Simulation summary

| compound | space group | case | method | remark | result |
|---|---|---|---|---|---|
| TaAu | P4/nmm | +2.4% uniaxial strain along [100] | r²SCAN | - | DOS within ~0.2 eV of E_F 0.690 states/eV per atom; Fermi-surface average of v_F 5.509 10⁵ m/s; E(ε) − E(0) 6.085 meV atom⁻¹; axial stress under uniaxial loading (tensile positive) 3.555 GPa |
| SrZn3Si | No. 107 | - | BLYP | doubtful | DOS within ~0.2 eV of E_F 0.316 states/eV per atom |
| InAg | No. 194 | - | WC | - | DOS within ~0.2 eV of E_F 0.434 states/eV per atom; Fermi-surface average of v_F 10.51 10⁵ m/s |
| Pb2IrRhN2 | No. 47 | - | r2SCAN+SOC | - | DOS within ~0.2 eV of E_F 0.399 states/eV per atom |
| Mg2Cu3In | Cmmm | - | optB88-vdW | - | DOS within ~0.2 eV of E_F 0.224 states/eV per atom |
| MgAg2SnSe4 | No. 111 | +1.5% uniaxial strain along [001] | GGA-PBEsol | - | DOS within ~0.2 eV of E_F 0.101 states/eV per atom; E(ε) − E(0) 0.453 meV atom⁻¹; axial stress under uniaxial loading (tensile positive) 0.370 GPa |
| Ta8Hg | I4/mmm | - | LDA | - | DOS within ~0.2 eV of E_F 0.836 states/eV per atom |
| MgMoPt6 | No. 123 | - | HSE06 | - | DOS within ~0.2 eV of E_F 0.438 states/eV per atom |